orthorhombic SiAs2 (Pbam), Te on As's site, site 4h at 0.1 0.61 0.5 | r2SCAN+rVV10 with HSE06 band edges (remark: further charges may be stable) | emission width at 300 K (hole capture at charge 0) 0.30 eV
RuPS (P2$_{1}$/c), Ru-site vacancy (VRu) | r2SCAN with HSE06 band edges (remark: further charges may be stable) | emission width at 300 K (hole capture at charge 0) 0.20 eV
alpha-Ga2O3 (R-3c), Zn on Ga's site | HSE06 hybrid DFT | emission width at 300 K (electron capture at charge 0) 0.55 eV
YMgAlSe$_{4}$ (Imma), Al-site Be (BeAl) | r2SCAN+rVV10 with HSE06 band edges | emission width at 300 K (electron capture at charge 0) 0.38 eV
zirconium(IV) oxide (Pca2$_{1}$), interstitial Na atom ($\mathrm{Na_{i}}$) | r2SCAN with HSE06 band edges (remark: further charges may be stable) | emission width at 300 K (hole capture at charge 0) 0.63 eV
zinc-blende Ge$_{0.5}$Si$_{0.5}$ (F$\bar{4}$3m), Ge-site Ru (RuGe) | r2SCAN with HSE06 band edges (remark: further charges may be stable) | emission width at 300 K (hole capture at charge -1) 0.26 eV
ordered In$_{0.125}$Al$_{0.875}$N (Cm), Al-site vacancy (VAl), site 2a at 0.09 0 0.67 | r2SCAN with HSE06 band edges | emission width at 300 K (electron capture at charge -2) 0.55 eV
Al$_{7}$BN$_{8}$ (Cm), Al-site As (AsAl), site 4b at 0.34 0.24 0.17 | r2SCAN with HSE06 band edges (remark: further charges may be stable) | emission width at 300 K (hole capture at charge 0) 0.67 eV